Computed values

vertical heterostructure of anti-aligned MoS$_{2}$ (bottom, AbA) and WS$_{2}$ (top, BaB) monolayers, sites lettered from the bottom, anions in capitals, strained to a common lattice, in an applied vertical field D/ε0, positive upward, atoms held fixed by HSE06 on r2SCAN+rVV10 geometries (remark: not checked against measurements) => out-of-plane electronic polarizability per area over ε0 (slope of the potential step against the field) 10.09 Å
cubic titanium monocarbide in Fm$\bar{3}$m, one H atom captured by the Ti monovacancy, H next to 5 Ti, host C displaced off the lattice sites by r2SCAN meta-GGA (remark: not checked against measurements; the lone vacancy reconstructs, with host C displaced off the lattice sites) => binding energy of interstitial H to the vacancy (positive if they attract, without zero-point energy) 1.79 eV, binding energy of interstitial H to the vacancy (positive if they attract, with zero-point energy) 1.93 eV
amorphous In-Ga oxide (In:Ga = 1:1), O atom (bonded to 2 In and 2 Ga; 3.73 Å from the defect) at interstitial H (charge +1; as a hydroxyl; nearest metals In at 2.6 Å, In at 2.7 Å, In at 2.7 Å, In at 3.0 Å and Ga at 3.0 Å) by HSE06 on r2SCAN geometries (remark: such values missed their lab check; a learned potential made the glass; includes a lasting rearrangement of the glass) => quadrupole coupling C_Q of ¹⁷O 2.73 MHz
amorphous InGaZnO4 of low density (5.53 g/cm³), O atom (bonded to 2 In and 1 Zn; 3.86 Å from the defect) at an O vacancy holding two H (charge 0; as two H on metals; the missing O was bonded to 4 In; nearest metals In at 2.1 Å, In at 2.3 Å, In at 2.3 Å, In at 2.5 Å and Zn at 3.5 Å) by LAK on r2SCAN geometries (remark: such values missed their lab check; a learned potential made the glass; the structure isn't a minimum in HSE06) => quadrupole coupling C_Q of ¹⁷O 4.73 MHz
bare Rh(111) surface, C atom (bonded to 2 H, and to 3 Rh of the surface) of intact adsorbed CH2, coverage 1.01 per nm² by r2SCAN+rVV10 (remark: at best metastable, as a reacted form is lower) => shortest bond length C-H 1.10 Å, longest bond length C-H 1.21 Å, shortest bond length C-Rh (to the surface) 2.00 Å, longest bond length C-Rh (to the surface) 2.16 Å, height above the adsorbate-free surface's top heavy atom 1.4 Å
clean Si-Co-Si trilayer-terminated CoSi$_{2}$(111), S atom (bonded to 3 Si of the surface) of adsorbed atomic S, coverage 0.91 per nm² by r2SCAN+rVV10 (remark: a bond of the surface opens) => shortest bond length S-Si (to the surface) 2.34 Å, longest bond length S-Si (to the surface) 2.35 Å, height above the adsorbate-free surface's top heavy atom 1.2 Å
initially bare cubic TaN(100), after replacing 10.4 N per nm² by O, removal of one surface atom as TaO2(g), 0.77 nm² cell by RPBE//r2SCAN+rVV10 (remark: not checked against measurements; a rebuilt layer, which a real surface needn't reach; an upper bound; its electronic state is in doubt; r2SCAN+rVV10's magnetism here may be an artefact; the starting surface has a lower form) => removal energy (at the easiest site found, with any ligands taken from the surface) 7.40 eV
wurtzite aluminium nitride, $\mathrm{P_{Al}}$, charge +1, spin 1/2, about Cs symmetry, nucleus: N with 1 P at 1.75 Å and 3 Al at 1.93 to 1.96 Å, 1.75 Å from the atom with the most spin by r2SCAN on HSE06 geometries (remark: this charge is never the stable one; in a test radical the isotropic part was over 25% off the all-electron value) => isotropic ¹⁴N hyperfine coupling a 52.0 MHz, axial ¹⁴N hyperfine coupling b (A∥ = a + 2b) 3.25 MHz
an extra N atom in amorphous Ru50Ta50, in one cell, at the most stable site, with nearby atoms Ta 2.03, Ta 2.07, Ta 2.15, Ta 2.22, Ta 2.22 Å away by r2SCAN meta-GGA (remark: a learned potential made the glass) => vibrational frequency of N in the fixed host (lowest of three modes) 395 cm⁻¹, vibrational frequency of N in the fixed host (middle of three modes) 440 cm⁻¹, vibrational frequency of N in the fixed host (highest of three modes) 656 cm⁻¹
cobalt–hafnium neutral-atom pair in isolation, lowest electronic state found, relative to the separate atoms by scalar-relativistic MP2 (remark: not checked against measurements) => interaction energy (0.3 Å apart) 10609.8 eV, interaction energy (0.35 Å apart) 7019.7 eV, interaction energy (0.4 Å apart) 4727.6 eV, interaction energy (0.8 Å apart) 369.4 eV, interaction energy (0.9 Å apart) 207.4 eV
amorphous In-Ga-Zn oxide (In:Ga:Zn = 1:3:2), O atom (bonded to 1 Ga and 3 Zn; 2.94 Å from the defect) at interstitial H (charge -1; as H on metal; nearest metals Zn at 1.7 Å, Zn at 1.7 Å, Zn at 2.4 Å, Zn at 3.1 Å and In at 3.1 Å) by r2SCAN meta-GGA (remark: such values missed their lab check; a learned potential made the glass; usually not the lowest form at this charge; the sign means little, as η is near 1) => quadrupole coupling C_Q of ¹⁷O -3.56 MHz, field-gradient asymmetry η 0.92
the reaction cyclo[C(C(C)(CH2))CH(O)CC(C)CHCH]* → CH2C(C)CCHCHC(C)CCHO* on Ru(0001) by rev-vdW-DF2 (remark: this method missed its lab check) => activation barrier from the adsorbed reactant 0.46 eV
In$_{2}$O$_{3}$ in the amorphous state, In atom (bonded to 6 O at 2.10 to 2.29 Å), defect-free, quenched sample 1 by r2SCAN meta-GGA (remark: such values missed their lab check, which had only other elements; a learned potential made the glass; the sign means little, as η is near 1) => quadrupole coupling C_Q of ¹¹⁵In 173 MHz, field-gradient asymmetry η 0.96
bare Ir(111), N atom (bonded to N) of intact adsorbed N2, coverage 0.98 per nm² by r2SCAN on r2SCAN+rVV10 geometries => Bader charge of N (ground state) 0.35 e, Bader charge of N (with the core hole, counting its charge) -0.57 e, adsorbate's gain of Bader electrons with the core hole (which overstates the charge transfer) 0.96
aqueous reaction SiF$_{3}$-NHSiH$_{3}$ + HF + HCl (Si–N cleavage, silicon nitride cluster model), 3 further explicit waters, etchant at 1 mol/L, its parts already together, associative path by r2SCAN-D4/SMD//B3LYP-D4 (remark: this method missed its lab check; the change with temperature is unreliable; ωB97M-V's Si-N barriers are far below those from measured etch rates) => log10 of the Eyring rate per bond in s⁻¹ (80 °C, 1 mol/L of preassociated etchant) 4.1
clean GaN (10$\bar{1}$0), reaction Al (adatom) + Ga (top layer) → Al (top layer) + Ga (adatom) (an adatom's exchange into the top layer), 1.32 nm² cell by transition-state theory on HSE06-D3(BJ)//r2SCAN+rVV10 (remark: not checked against measurements) => log10 of the rate constant of crossing the barrier in s⁻¹ (700 °C) 6.6, log10 of the rate constant of crossing the barrier in s⁻¹ (900 °C) 7.6, log10 of the rate constant of crossing the barrier in s⁻¹ (1100 °C) 8.4
anatase-type TiO$_{2}$ containing 1 oxygen vacancy and 2 Ti-site Al for every 12 formula units, one quasi-random cell, stress-free, space group P1, the ideal anatase cell's axes a ≤ b by DFT-LDA (remark: the same calculation in r2SCAN+rVV10 missed its lab check) => soft-mode frequency along a 285 cm-1, soft-mode frequency along b 118 cm-1, soft-mode frequency along c 356 cm-1, soft-mode share of the ionic permittivity along a 0.10, soft-mode share of the ionic permittivity along b 0.17, soft-mode share of the ionic permittivity along c 0.12
orthorhombic InCa$_{2}$ in Pnma, r2SCAN structure, axes b < a < c by HSE06 + Boltzmann transport with a constant mean free path (remark: not checked against measurements) => transverse orbital magnetoresistance Δρ/ρ (averaged over three axes, with field times mean free path at 100 T nm) 3.5 %, transverse orbital magnetoresistance Δρ/ρ (averaged over three axes, with field times mean free path at 1000 T nm) 96 %, longitudinal orbital magnetoresistance Δρ/ρ (averaged over three axes, with field times mean free path at 100 T nm) 1.7 %, longitudinal orbital magnetoresistance Δρ/ρ (averaged over three axes, with field times mean free path at 1000 T nm) 28 %
wurtzite gallium(III) nitride in P6$_{3}$mc, $\mathrm{P_{N}}$–$\mathrm{N_{i}}$ center, charge -1, atom: P with 1 N at 1.69 Å and 3 Ga at 2.14 to 2.40 Å, part of the defect by HSE06 ΔSCF on r2SCAN geometries (remark: such values missed their lab check, which had only other elements) => core-level P 2p binding-energy shift (relative to P on Ga's site at charge +2) -6.76 eV
regular Ga-O bond near the interface of Al2O3 on Ga-terminated GaAs(001), 0.6 Å into the amorphous Al2O3 from interface 1, the upper cation-terminated (001) face of GaAs against Al2O3, total charge 0, reaction: Ga-O + H2 → Ga-H + H-O by HISS (remark: one path at one site in one model; not checked against measurements) => forward barrier 0.95 eV, reverse barrier 0.60 eV, reaction energy (final less initial state) 0.35 eV
bare TiN(100), reaction Mo(MeCp)(CO)2(NO) → O* + C8H7MoNO2* (Mo(MeCp)(CO)2(NO) = dicarbonyl(methylcyclopentadienyl)(nitrosyl)molybdenum) at a full inhibitor layer of acetylacetone (enol) (bound by Hacac → C5H7O2* + ½ H2; 3.4 per nm²), 1.78 nm² cell by r2SCAN+rVV10 (remark: not checked against measurements; a product has no bond to the surface, and might desorb; its electronic state is in doubt) => reaction energy (from the separated reactants to the adsorbed products) -1.19 eV
reaction Ru(acac)(CO)2* → Ru(acac)(CO)* + CO* on Ru/Si-terminated CsCl-type RuSi(110), acac: acetylacetonate by harmonic transition-state theory on r2SCAN+rVV10//rev-vdW-DF2 (remark: the same calculation in rev-vdW-DF2 missed its lab check on barriers) => log10 of the forward rate constant in s⁻¹ (200 °C) 6.9, log10 of the forward rate constant in s⁻¹ (300 °C) 8.1, log10 of the forward rate constant in s⁻¹ (400 °C) 9.0, log10 of the backward rate constant in s⁻¹ (300 °C, per site at unit coverages) 6.2
tetragonal AlTiN$_{2}$ in I4$_{1}$/amd by r2SCAN+rVV10 on rescaled r2SCAN geometries => formation energy -1.6 eV/atom
Al/Mo(321) adlayer system with atomic Al, 1.11 nm² cell by RPBE//rev-vdW-DF2 (remark: not checked against measurements; lies above a mixture of thinner and denser layers in rev-vdW-DF2) => mean formation energy per adsorbate (3.6 per nm², against Al(s)) -1.26 eV, mean formation energy per adsorbate (7.2 per nm², against Al(s)) -1.16 eV, mean formation energy per adsorbate (9.0 per nm², against Al(s)) -1.08 eV, mean formation energy per adsorbate (11.7 per nm², against Al(s)) -0.95 eV, mean formation energy per adsorbate (12.6 per nm², against Al(s)) -0.89 eV, mean formation energy per adsorbate (14.4 per nm², against Al(s)) -0.78 eV
gas-phase dissociative electron attachment e⁻ + 4-MeOC6H4NH2 → C7H7O⁻ (SMILES COc1cc[c]cc1) + NH2, parent molecule: 4-methoxyaniline by PBE0-D3(BJ)//ωB97X-D3(BJ) (remark: not checked against measurements) => thermochemical threshold energy at 0 K 3.48 eV
HfO$_{2}$($\bar{1}$11) (monoclinic, hydroxylated, 2.3 terminal OH nm⁻² + 2.3 bridging OH nm⁻²), Cl atom (bonded to Mo, and to Hf of the surface; Cl-Mo 2.77 Å, Cl-surface Hf 2.56 Å) of intact adsorbed MoOCl4, coverage 0.76 per nm² by r2SCAN ΔSCF on r2SCAN+rVV10 geometries (remark: its lab check passed, but had no case like this; partly dissociated, with a bond stretched by over 18%; a bond of the surface opens) => core-level Cl 2p3/2 binding energy (from the vacuum level of the adsorbate-free surface, calibrated to one measured line) 203.40 eV
CH$_{2}$C(O)CHC(O)O* → CH$_{2}$C(O)CHCO* + O* on Cu(111) by rev-vdW-DF2 (remark: this method missed its lab check) => activation barrier from the adsorbed reactant 1.11 eV
O-covered Al(100) at a coverage of 6.3 O atoms/nm², starting from the clean surface, 1.27 nm² cell by rev-vdW-DF2//r2SCAN+rVV10 (remark: a rebuilt layer, which a real surface needn't reach; r2SCAN+rVV10 missed its lab check on level shifts) => work function 4.10 eV, change in work function from the unmodified surface -0.34 eV
bare W(110), H2O adsorbed on a full inhibitor layer of 3-hexyne (bound by hexyne → C6H9* + ½ H2; 3.4 per nm²), 1.48 nm² cell, gas at 10 Pa by transition-state theory on optB88-vdW//r2SCAN+rVV10 (remark: r2SCAN+rVV10 missed its lab check on layers' densities and losses) => log10 of the equilibrium fractional coverage by the intact molecule, ignoring reactions (250 °C) -10.4
one Ru atom on free-standing pristine monolayer 1H-WS2 by rev-vdW-DF2 on r2SCAN+rVV10 geometries (remark: the same calculation in r2SCAN+rVV10 missed its lab check) => binding energy (at its deepest site, against the free atom, positive if bound) 2.87 eV, energy relative to the free atom (at the transition state for passing through) 1.01 eV
a-InGaZnO (In:Ga:Zn = 1:2:1), Ga atom (neighbours O at 1.81, 1.81 and 1.85 Å; H at 1.71 Å; nearest metal Ga at 3.09 Å; 1.71 Å from the defect) at interstitial H (charge 0; as H on metal; nearest metals Ga at 1.7 Å, Ga at 2.7 Å, In at 2.9 Å, Ga at 3.0 Å and Ga at 3.1 Å) by r2SCAN meta-GGA (remark: a learned potential made the glass; this form is never the stable one in HSE06) => net s spin on the atom (in its PAW sphere) -0.013 electrons, net p spin on the atom (in its PAW sphere) 0.039 electrons, net d spin on the atom (in its PAW sphere) 0.034 electrons
excess oxygen atom in a-Ta$_{4}$N$_{5}$, in one cell, at the most stable site, with nearby atoms Ta 1.96, Ta 2.12, Ta 2.14 Å away, without zero-point energy by PBEsol on rescaled r2SCAN geometries (remark: not checked against measurements; a most stable site has a host atom moved to another place, and a lower one may have been missed; a learned potential made the glass) => solution energy at the most stable site (per atom, from triplet O2 gas) -4.32 eV